{"compound": "alpha-AlF3 (01-12), 5-fold coordinated site", "system": "ligand transfer F* + SiCl4 → Cl* + SiFCl3, which hands Cl to a top Al atom (originally bonded to 5 F; already with 1 Cl in place of as many F), 1.92 nm² surface cell", "method": "r²SCAN+rVV10", "remark": "not checked against measurements", "pre-reaction adsorption energy, negative for a bound state [eV]": -0.70}
{"compound": "diffusion of the N self-interstitial along the Σ5 (210)[001] symmetric tilt grain boundary in rock-salt TiN", "method": "DFT-PBEsol", "remark": "not checked against measurements", "migration energy barrier in the [001] direction [eV]": 0.31, "migration energy barrier in the [1-20] direction [eV]": 1.39, "minimum migration barrier over directions, relative to the bulk value [eV]": -0.46, "migration barrier in the easiest direction minus the bulk's, plus the segregation energy [eV]": -4.31}
{"compound": "dissociation of adsorbed Pt(CH2CHCH2)2 into adsorbed Pt(CH2CHCH2)(CH2CHCH) and adsorbed H on the Si-terminated (011) surface of PtSi (b < a < c setting) precovered with 15.8 Si per nm²", "system": "surface cell area 1.58 nm²", "method": "harmonic transition-state theory on rev-vdW-DF2", "remark": "this method missed its lab check on clean surfaces' barriers; the surface itself rearranges; the layer rearranges into a higher form than its reference, and a lower one may exist; the search may have missed a lower arrangement of the layer; may be too fast, as any rise to the separated fragments isn't counted", "base-10 logarithm of the forward reaction rate constant in s⁻¹ at 200 °C": -1.2, "base-10 logarithm of the forward reaction rate constant in s⁻¹ at 300 °C": 1.2, "base-10 logarithm of the forward reaction rate constant in s⁻¹ at 400 °C": 3.0, "reactive sticking coefficient at 300 °C (log10)": 0.0}
{"compound": "hydroxylated monoclinic HfO2 (-111) facet with 2.3 terminal OH and 2.3 μ-OH groups per nm²", "system": "surface Hf atom (bonded to 7 O, and to N of the adsorbate; 1.8 Å below the adsorbate-free surface's top heavy atom) beside intact adsorbed NH, adsorbed at an areal density of 0.76/nm²", "method": "r²SCAN+rVV10", "minimum Hf–O bond length [Å]": 2.06, "Hf-O bond length (max) [Å]": 2.48, "Hf–N(ads) bond length [Å]": 2.31}
{"compound": "Cu(111) (clean surface)", "system": "O atom (bonded to C and Sn) of intact adsorbed Sn(OMe)4, adsorbed at an areal density of 1.14/nm²", "method": "RPBE ΔSCF on r²SCAN+rVV10 geometries", "remark": "its lab check passed, but had no case like this; partly dissociated, with a bond stretched by over 18%; a charge-transfer final state, so the main line may lie higher", "O 1s core-level binding energy relative to E_F (calibrated against one experimental peak) [eV]": 530.77}
{"compound": "monoclinic O2Zr", "system": "yttrium atom occupying a zirconium lattice site neighboring a nitrogen atom occupying an oxygen lattice site, charge -1, spin 1/2, on the O site with 4 Zr at a mean 2.21 Å, about C1 symmetry, nucleus: O with 3 Zr at 2.05 to 2.17 Å, 2.85 Å from the atom with the most spin", "method": "r²SCAN on HSE06 geometries", "remark": "this charge is never the stable one", "C_Q(¹⁷O) [MHz]": -0.52, "spin-up minus spin-down electron count in the atom's Voronoi cell [electrons]": 0.032}
{"compound": "the reaction NH3* → NH2* + H* on Mo(321) precovered with 9.0 CO per nm²", "system": "1.11 nm² cell", "method": "harmonic transition-state theory on RPBE//rev-vdW-DF2", "remark": "the layer has a lower arrangement that the search missed; the search may have missed a lower arrangement of the layer", "base-10 logarithm of the forward reaction rate constant in s⁻¹ at 200 °C": -0.1, "base-10 logarithm of the forward reaction rate constant in s⁻¹ at 300 °C": 2.1, "base-10 logarithm of the forward reaction rate constant in s⁻¹ at 400 °C": 3.6}
{"compound": "bare anatase TiO2(101)", "system": "reaction Ti* + Hdmae(g) → Ti(dmae)* + H* (on O) (dmae = 2-dimethylaminoethoxide) at a top Ti atom (originally bonded to 5 O), 1.55 nm² surface cell", "method": "RPBE//r²SCAN+rVV10", "remark": "not checked against measurements", "reaction energy of the ligand uptake step [eV]": -0.22}
{"compound": "reaction Al(C2H5)3* → Al(C2H5)2* + C2H5* on Al-terminated θ-CuAl2(001) precovered with 2.2 Me-amd per nm²", "system": "1.83 nm² cell, Me-amd: N,N'-dimethylacetamidinate", "method": "rev-vdW-DF2", "remark": "this method missed its lab check on clean surfaces' barriers; the layer has a lower arrangement that the search missed; the barrier may be too high, as the path starts above the reactants' lowest state; the saddle has no imaginary mode on a rigid slab; the layer rearranges into a higher form than its reference, and a lower one may exist", "apparent activation energy relative to the gas-phase reactant [eV]": -0.65}
{"compound": "amorphous phase of In-Ga-Zn-O with 2:3:1 cation stoichiometry", "system": "Ga atom (neighbours O at 1.86, 1.91, 1.94 and 2.26 Å; H at 1.68 Å; nearest metal Zn at 3.02 Å; 1.68 Å from the defect) at an O vacancy with one H 5.5 Å away (charge +1; as H on metal; the missing O was bonded to 1 In and 2 Ga; the metals nearest to the vacant site are Ga at 1.8 Å, Ga at 2.1 Å, In at 2.3 Å, Ga at 2.8 Å and Ga at 3.3 Å)", "method": "DFT-r2SCAN", "remark": "such values missed their lab check; a learned potential made the glass", "C_Q (e²qQ/h) of ⁷¹Ga [MHz]": -24.3, "quadrupolar asymmetry": 0.52}
{"compound": "bare CoSi2(111), ending in a Si-Co-Si trilayer", "system": "C atom (bonded to H and 2 C, and to Si of the surface; one of 2 alike) of intact adsorbed CpH, coverage 0.91 per nm²", "method": "RPBE ΔSCF on r²SCAN+rVV10 geometries", "remark": "not checked against measurements", "core-level C 1s binding-energy shift (relative to C bonded to H and 2 C in gaseous CpH, C-C 1.35 to 1.49 Å, after adding the adsorbate-free surface's work function) [eV]": -1.09}
{"compound": "amorphous In-Ga oxide (In:Ga = 1:2)", "system": "O atom (bonded to 3 Ga; 2.64 Å from the defect) at an O vacancy (charge +2; the missing O was bonded to 2 Ga; nearest metals Ga at 2.2 Å, Ga at 2.7 Å, Ga at 2.9 Å, In at 3.4 Å and In at 3.5 Å)", "method": "DFT-r2SCAN", "remark": "such values missed their lab check; a learned potential made the glass", "C_Q (e²qQ/h) of ¹⁷O [MHz]": 5.06, "quadrupolar asymmetry": 0.53}